| Compound | Space group | Method | Result |
|---|---|---|---|
| Zr2Pt3Al5 | Cmc2_1 | DFT (r2SCAN) | elastic modulus c11 271 GPa; elastic modulus c12 101 GPa; elastic modulus c13 114 GPa; elastic modulus c22 252 GPa; elastic modulus c23 99.9 GPa; elastic modulus c33 205 GPa |
| Sr3In4Pb | Cmcm | DFT (r2SCAN) | number of electrons in occupied 6p states per Pb atom 3.6; occupied Pb 6p band center relative to the Fermi level -1.96 eV |